Simulation summary

We ran PBE+D3(BJ) on CdI2-type HfS2 and found that its mean electron mass is 0.55 electron masses.